First-principles data

When HfZrMo$_{2}$S$_{4}$Se$_{4}$ (C2/m) is calculated with r2SCAN+rVV10, the electronic density of states near the Fermi level (within about 0.4 eV) is 0.282 states/eV per atom.
We ran MS2 on the titanium nitride TiN (P$\bar{6}$m2) and found that its electronic density of states near the Fermi level (within about 0.4 eV) is 0.478 states/eV per atom, its spin polarization near the Fermi level is 34.07 % and its largest atomic spin magnetic moment is 0.567 Bohr magnetons.
When Ca2FeO3Br (P4/nmm) is calculated with DFT-LDA (remark: not the ground state), the electronic density of states near the Fermi level (within about 0.4 eV) is 0.342 states/eV per atom, the spin polarization near the Fermi level is -72.83 % and the largest atomic spin magnetic moment is 3.639 Bohr magnetons.
We ran GGA-PBEsol on Ti$_{2}$Ru$_{2}$CoCuAl$_{2}$ (P$\bar{4}$m2) (100% unlike-species pairs, P$\bar{4}$m2 ordering) and found that its electronic density of states near the Fermi level (within about 0.4 eV) is 0.568 states/eV per atom.
We ran r2SCAN+D3(BJ) on Pt$_{3}$SeS$_{3}$Te$_{2}$ (P3m1) (33% unlike-species pairs, P3m1 ordering) and found that its electronic density of states near the Fermi level (within about 0.4 eV) is 0.303 states/eV per atom.
When Mn6Zn7 (R-3m) is calculated with GGA-PBEsol (remark: not the ground state; doubtful: the run may have ended in a false, metastable or unconverged electronic or spin state), the electronic density of states near the Fermi level (within about 0.4 eV) is 0.899 states/eV per atom, the spin polarization near the Fermi level is -17.85 % and the largest atomic spin magnetic moment is 3.303 Bohr magnetons.
When the strontium molybdenum selenide Sr$_{3}$Mo$_{2}$Se$_{7}$ (I4/mmm) is calculated with DFT-LDA, the electronic density of states near the Fermi level (within about 0.4 eV) is 0.773 states/eV per atom, the spin polarization near the Fermi level is 17.47 % and the largest atomic spin magnetic moment is 0.698 Bohr magnetons.
We ran r2SCAN meta-GGA on Mn3Pd5 (P4/mmm) (spins alternating (110) planes) and found that its electronic density of states near the Fermi level (within about 0.4 eV) is 0.317 states/eV per atom, its largest atomic spin magnetic moment is 4.098 Bohr magnetons and its energy relative to the FM-initialized state is -150.2 meV per Mn atom. As measured, Mn3Pd5 (orthorhombic, Cmmm) has an ordered moment of 4.2 μB (powder, for Mn, one of two inequivalent Mn sites, neutron diffraction).
When intermetallic Fe$_{7}$Cr$_{6}$ (R$\bar{3}$m) is calculated with r2SCAN meta-GGA (remark: doubtful), the electronic density of states near the Fermi level (within about 0.4 eV) is 0.964 states/eV per atom, the spin polarization near the Fermi level is 31.06 % and the largest atomic spin magnetic moment is 3.355 Bohr magnetons.
When AuLi2 (I41/amd) is calculated with MS-PBEl, the electronic density of states near the Fermi level (within about 0.4 eV) is 0.311 states/eV per atom and the E − E(Immm) is 42.69 meV per atom.
We ran v2-sregTM on Mo$_{4}$TiSe$_{8}$Te$_{2}$ (P3m1) and found that its electronic density of states near the Fermi level (within about 0.4 eV) is 0.500 states/eV per atom.
When LaCuN3 (R-3m) is calculated with r2SCAN meta-GGA, the electronic density of states near the Fermi level (within about 0.4 eV) is 0.687 states/eV per atom.
We ran SCAN on the zirconium germanide Zr$_{5}$Ge$_{3}$ (P6$_{3}$/mcm) and found that its electronic density of states near the Fermi level (within about 0.4 eV) is 0.496 states/eV per atom.
We ran BEEF-vdW on the indium gallium phosphide In$_{5}$Ga$_{3}$P$_{8}$ (C2/m) (remark: doubtful) and found that its electronic density of states near the Fermi level (within about 0.4 eV) is 0.455 states/eV per atom.
When intermetallic Ca$_{8}$Ni$_{3}$Pb (Pm) (same cell size and shape as Ca$_{8}$CuNi$_{3}$) is calculated with GGA-PBEsol, the electronic density of states near the Fermi level (within about 0.4 eV) is 0.874 states/eV per atom.
We ran r2SCAN meta-GGA on intermetallic Ru$_{6}$Zn$_{5}$Sn (Cmmm) (same cell size and shape as Ru$_{6}$Al$_{5}$Sn) and found that its electronic density of states near the Fermi level (within about 0.4 eV) is 0.834 states/eV per atom, its spin polarization near the Fermi level is -41.89 % and its largest atomic spin magnetic moment is 0.983 Bohr magnetons.
When the yttrium hafnium nitride Y$_{5}$HfN$_{6}$ (C2/m) (under an applied pressure of 15 GPa) is calculated with optB86b-vdW, the electronic density of states near the Fermi level (within about 0.4 eV) is 0.117 states/eV per atom.
We ran GGA-PBEsol on the tantalum niobium tungsten carbide TaNb$_{2}$WC$_{4}$ (R$\bar{3}$m) (40% unlike-species pairs, R$\bar{3}$m ordering) and found that its electronic density of states near the Fermi level (within about 0.4 eV) is 0.374 states/eV per atom and its energy relative to the R3m ordering with 20% unlike pairs is -3.915 meV per atom.
When Co$_{5}$Ni$_{2}$Si$_{2}$Ge$_{2}$ (P3m1) (-1% [11$\bar{2}$0] uniaxial strain) is calculated with GGA-PBEsol, the electronic density of states near the Fermi level (within about 0.4 eV) is 0.919 states/eV per atom, the spin polarization near the Fermi level is -4.28 %, the largest atomic spin magnetic moment is 0.125 Bohr magnetons, the strain-induced change in total energy is 0.607 meV per atom and the uniaxial stress (tension positive) is -1.600 GPa.
When the titanium tantalum carbide Ti$_{3}$TaC$_{3}$ (Cmcm) (biaxially strained by -0.8% in the (010) plane) is calculated with r2SCAN meta-GGA, the electronic density of states near the Fermi level (within about 0.4 eV) is 0.335 states/eV per atom, the strain-induced change in total energy is 2.342 meV per atom and the direction-averaged in-plane stress σ$_{ip}$ (positive for tension) is -4.147 GPa.
We ran GGA-PBEsol on Ta2Ir5RuGe4 (I4/mmm) (on the lattice of Ta2Ir5RuSi4) (remark: doubtful) and found that its electronic density of states near the Fermi level (within about 0.4 eV) is 0.420 states/eV per atom.
We ran AM05 on In3Al2B2N7 (I4mm) and found that its electronic density of states near the Fermi level (within about 0.4 eV) is 0.141 states/eV per atom.
When intermetallic Ti$_{5}$Ni$_{6}$Al (Immm) is calculated with optB88-vdW, the electronic density of states near the Fermi level (within about 0.4 eV) is 1.164 states/eV per atom.
We ran r2SCAN meta-GGA on CeCuHf2N4 (Cmcm) and found that its electronic density of states near the Fermi level (within about 0.4 eV) is 0.295 states/eV per atom, its spin polarization near the Fermi level is 72.10 % and its largest atomic spin magnetic moment is 0.597 Bohr magnetons.
When ordered Mo0.5W0.5Ir3Ge4 (R3) (at 12 GPa) is calculated with GGA-PBEsol, the electronic density of states near the Fermi level (within about 0.4 eV) is 0.538 states/eV per atom.
When GeSi$_{3}$C$_{3}$Sn (P3m1) (-3% [0001] uniaxial strain) is calculated with r2SCAN+rVV10, the electronic density of states near the Fermi level (within about 0.4 eV) is 0.099 states/eV per atom.
When Fe5Ni7 (C2/m) is calculated with r2SCAN meta-GGA, the electronic density of states near the Fermi level (within about 0.4 eV) is 0.732 states/eV per atom, the spin polarization near the Fermi level is -62.21 % and the largest atomic spin magnetic moment is 2.920 Bohr magnetons.
When Ta$_{2}$TiSiC$_{4}$ (P3m1) (20% unlike-species pairs, P3m1 ordering) is calculated with HSEsol, the electronic density of states near the Fermi level (within about 0.4 eV) is 0.212 states/eV per atom.
When the calcium bismuth sulfide Ca$_{2}$Bi$_{2}$S$_{7}$ (Imma) is calculated with GAM (remark: doubtful), the electronic density of states near the Fermi level (within about 0.4 eV) is 0.267 states/eV per atom.
We ran r2SCAN meta-GGA on the yttrium ruthenium silicide YRu$_{4}$Si$_{6}$ (I$\bar{4}$2m) and found that its electronic density of states near the Fermi level (within about 0.4 eV) is 0.355 states/eV per atom.
We ran r2SCAN meta-GGA on Sn (Cmcm) (remark: doubtful: it relaxed to a cell whose proportions differ from the given one's by over 8%) and found that its electronic density of states near the Fermi level (within about 0.4 eV) is 0.537 states/eV per atom.
We ran DFT-LDA on the titanium tantalum tin sulfide TiTa$_{2}$SnS$_{8}$ (P2/m) and found that its electronic density of states near the Fermi level (within about 0.4 eV) is 0.460 states/eV per atom.